DFT results

Within B2GP-PLYP-D3(BJ)//ωB97X-D3(BJ), the gas-phase dissociative electron attachment e⁻ + AcOH → HOCO + CH3⁻ (parent molecule: acetic acid) (remark: not checked against measurements) is found to have a thermochemical threshold energy at 0 K of 4.01 eV.
C15 LaPt2 (Fd-3m) (r2SCAN structure) was studied in PBEsol + Boltzmann transport with a constant mean free path (remark: the same calculation in r2SCAN missed its lab check), where its apparent carrier density from the size of the mean Hall coefficient at 295 K equals 0.334 ×10²² cm⁻³ and its Hall mobility at 295 K per nm of mean free path equals 7.22 cm²/(V s).
wurtzite-type AlN with calcium substituted on 8.33% and zirconium on 8.33% of the cation sites ((0001) film, equibiaxial strain +1%, one SQS realization, cell contents Al₄₀Ca₄Zr₄N₄₈) was studied in DFT (r2SCAN) (remark: not checked against measurements), where its longitudinal sound speed along c at open circuit equals 9.36 km/s.
Decohesion between adjacent (1̄11) planes in gallium oxide (Ga₂O₃) (C2/m) (β-Ga2O3 structure, b < c < a, β = 104°, cleaved between atomic layers 0.30 Å apart, both surfaces O-terminated) was studied in DFT (r2SCAN), where its traction (at a rigid opening of 0.15 Å) equals 22.5 GPa, its traction (at a rigid opening of 0.3 Å) equals 31.8 GPa, its traction (at a rigid opening of 0.45 Å) equals 33.9 GPa, its traction (at a rigid opening of 0.6 Å) equals 32.0 GPa, its traction (at a rigid opening of 0.8 Å) equals 27.4 GPa and its traction (at a rigid opening of 1.05 Å) equals 21.2 GPa.
the krypton–molybdenum neutral-atom pair in isolation (lowest electronic state found, classical scattering, repulsive part of the potential, vs. center-of-mass energy) was studied in scalar-relativistic LDA (remark: not checked against measurements), where its momentum-transfer cross section (at 100 eV) equals 4.82 Å², its momentum-transfer cross section (at 300 eV) equals 3.02 Å², its momentum-transfer cross section (at 1000 eV) equals 1.60 Å² and its momentum-transfer cross section (at 3000 eV) equals 0.839 Å².
SrHfO₃ perovskite (+2% biaxial strain in the (001) film plane, Pnma symmetry, pseudocubic axes a ≤ b, one domain, cell shape and volume fixed, 0 K) was studied in DFT (LDA) (remark: not checked against measurements), where its permittivity between fields of ±1 MV/cm (normal to the film) equals 26.2, its polarization induced by 1 MV/cm (normal to the film) equals 2.24 μC/cm² and its energy density stored at 1 MV/cm (normal to the film) equals 1.12 J/cm³.
Within DFT (PBEsol), a single Rh adatom on Rh(111) with Al in a quarter of its top layer (remark: the added element's arrangement is assumed) is found to have a distance to the nearest Al atom (at its lowest site) of 2.35 Å, a height above the clean surface's outermost atom (at its lowest site) of 1.73 Å, a Bader charge (at its lowest site) of -0.48 e and a magnitude of its Hirshfeld spin moment (at its lowest site) of 0.00 μB.
the second saddle point on the pathway for aqueous-phase Si–N cleavage by H₂SO₄ in a Si(NH₂)₂F–NHSiH₃ cluster representing silicon nitride (3 further explicit waters, etchant at 1 mol/L, its parts already together, associative path; at this point: H transfer) was studied in ωB97M-V/SMD//B3LYP-D4, where its Si-N Wiberg bond order (bond to the leaving group) equals 0.84, its intrinsic atomic orbital charge on the central Si equals 1.84 e and its intrinsic atomic orbital charge on the leaving N equals -1.17 e.
Within r²SCAN+rVV10, a C atom (in CH5GaN; bonded to 3 H and Ga) of the adsorbed product of the step N-GaMe2* + NH3 → N-GaMe(NH2)* + CH4 (earlier: GaMe3 binds at N-H and loses Me as CH4) on β-Si3N4(0001) with 6.0 NH2 and 6.0 NH per nm² (coverage 0.67 per nm²) (remark: the product may have lower forms) is found to have a bond length C-H of 1.09 Å, a bond length C-Ga of 1.99 Å and a height above the adsorbate-free surface's top heavy atom of 2.0 Å.
Within DFT (r2SCAN), a Zn atom (bonded to 4 O; 3.14 Å from the defect) at an O vacancy (charge 0; the missing O was bonded to 1 Ga and 3 Zn; nearest metals Zn at 1.5 Å, Ga at 1.7 Å, Zn at 2.0 Å, Zn at 3.1 Å and Zn at 3.2 Å) in amorphous ternary oxide containing gallium and zinc in a mole ratio of 1 to 2 (remark: such values missed their lab check; a learned potential made the glass) is found to have a quadrupole coupling C_Q of ⁶⁷Zn of -27.1 MHz and a field-gradient asymmetry η of 0.50.
gaseous CuH(vtms) (vtms: vinyltrimethylsilane, SiC5H12) was studied in ωB97X-D3(BJ), where its dipole moment equals 4.70 D.
Within r²SCAN+rVV10, Mo_3 on α-cristobalite SiO₂(101) with 4.9 F/nm² (most stable 3D or vertical isomer) is found to have a shortest Mo-Mo distance within the cluster of 2.12 Å, a shortest distance to a surface F atom of 2.67 Å, a net Bader charge on the cluster of 0.18 e, a net Hirshfeld spin moment on the cluster of 2.0 μB and an adhesion energy against the free cluster frozen in this shape (positive if bound) of 0.57 eV.
fluorite-type lanthanum dihydride (Fm3̄m) (DFT-r2SCAN optimised crystal structure) was studied in HSE06 + Boltzmann transport with a constant mean free path (remark: not checked against measurements), where its transverse orbital magnetoresistance Δρ/ρ (averaged over three axes, with field times mean free path at 100 T nm) equals 0.11 %, its transverse orbital magnetoresistance Δρ/ρ (averaged over three axes, with field times mean free path at 1000 T nm) equals 8.2 %, its longitudinal orbital magnetoresistance Δρ/ρ (averaged over three axes, with field times mean free path at 100 T nm) equals 0.036 % and its longitudinal orbital magnetoresistance Δρ/ρ (averaged over three axes, with field times mean free path at 1000 T nm) equals 2.7 %.
B-doped wurtzite Al₀.₆₇Sc₀.₃₃N with B on 16.7% of cation sites ((0001)-oriented film at -3% epitaxial strain, biaxial, one Al₂₄Sc₁₆B₈N₄₈ special quasirandom structure, uniform switching through the hexagonal layered (h-BN-type) phase) was studied in DFT (LDA) (remark: not checked against measurements), where its switching barrier equals 275.7 meV per formula unit and its energy of the reversed state relative to the start, with the dopants left in place equals 15.8 meV per formula unit.
An O atom (neighbours Ga at 1.84 Å (which has 4 O), Zn at 1.92 Å (3 O), Zn at 1.94 Å (5 O); 2.42 Å from the defect) at interstitial H (charge 0; as H on metal; nearest metals Zn at 1.7 Å, Zn at 2.0 Å, Ga at 2.7 Å, Zn at 2.9 Å and In at 3.2 Å) in amorphous InGaZnO4 was studied in LAK on r²SCAN geometries (remark: a learned potential made the glass; this form is never the stable one in HSE06), where its net s spin on the atom (in its PAW sphere) equals 0.005 electrons and its net p spin on the atom (in its PAW sphere) equals 0.137 electrons.
Dy-doped wurtzite GaN with Dy on 33.3% of cation sites (zero stress, one Ga₃₂Dy₁₆N₄₈ special quasirandom structure (SQS), single-domain) was studied in DFT (r2SCAN) (remark: not checked against measurements), where its elastic constant C11 equals 234 GPa, its elastic constant C12 equals 123 GPa, its elastic constant C13 equals 115 GPa, its elastic constant C33 equals 220 GPa and its elastic constant C44 equals 62 GPa.
Within PBE0-D3(BJ), gaseous SnCl3(O2CH) is found to have a dipole moment of 2.75 D, a HOMO energy of -9.34 eV, a calculated HOMO-LUMO gap of 6.48 eV, a zero-point energy of 72.9 kJ/mol, a standard entropy at 298 K of 414 J/(mol K) and a harmonic wavenumber of the strongest infrared band of 1647 cm-1.
rutile TiO₂ with 1 Be substituting for Ti and 1 Be interstitial per 8 formula units (most stable configuration found, cell and ions fully relaxed, P1 symmetry, ideal rutile axes (a ≤ b)) was studied in DFT (PBEsol) (remark: not checked against measurements; the rutile cell is partly reconstructed; the cell is polar, so this may be a frozen ferroelectric's response; undoped rutile TiO2 comes out much too soft; includes local shifts around the defects), where its ionic polarization from formal charges equals 32.9 μC/cm².
Within hybrid DFT (HSE06), Caᵢ in silicon-I (most favourable atomic arrangement for each defect charge) (remark: the spin is unsure; it may have changed its form; a charge isn't stable at this strain) is found to have a transition level above the valence band top at +2% biaxial strain in the (001) plane in the most favourable orientation (+1/0) of 0.939 eV.
Within LAK on r²SCAN geometries, an O atom (bonded to 3 In and 1 Ga; 2.73 Å from the defect) at an O vacancy (charge +2; the missing O was bonded to 2 In and 2 Ga; nearest metals In at 2.2 Å, Ga at 2.4 Å, In at 2.5 Å, Ga at 2.6 Å and Ga at 3.4 Å) in amorphous ternary oxide containing indium and gallium in a mole ratio of 3 to 1 (remark: such values missed their lab check; a learned potential made the glass; includes a lasting rearrangement of the glass) is found to have a quadrupole coupling C_Q of ¹⁷O of 2.17 MHz.
Within scalar-relativistic r²SCAN, the argon–barium neutral-atom pair in isolation (minimum-energy electronic state among those found) is found to have an energy of the next electron configuration found above the lowest (0.25 Å apart) of 0.53 eV, an energy of the next electron configuration found above the lowest (0.3 Å apart) of 0.17 eV, an energy of the next electron configuration found above the lowest (0.4 Å apart) of 0.42 eV, an energy of the next electron configuration found above the lowest (0.9 Å apart) of 0.70 eV, an energy of the next electron configuration found above the lowest (1 Å apart) of 0.01 eV and an energy of the next electron configuration found above the lowest (1.1 Å apart) of 0.37 eV.
Within DFT (r2SCAN), interstitial F at the Σ5 (310)[001] symmetric tilt grain boundary in IrAl with the CsCl structure (site of lowest segregation energy, one solute atom per 0.85 nm²) is found to have a shortest F-Al distance from the solute of 1.80 Å, a Bader charge of the F solute of -1.06 e and a Voronoi volume of the F solute of 11.9 Å³.
Within ωB97M-V//ωB97X-D3(BJ), the electron-induced dipolar dissociation of gaseous SF₃Cl into F⁻ and SF₂Cl⁺ (remark: not checked against measurements) is found to have a thermochemical threshold energy at 0 K of 8.51 eV.
acac adsorbed on Mo(321) (acac: acetylacetonate) was studied in rev-vdW-DF2, where its net Bader charge on the adsorbate equals -1.69 e, its work function change on adsorption (one adsorbate per 1.11 nm²) equals -0.25 eV and its highest harmonic wavenumber of the adsorbate equals 3028 cm-1.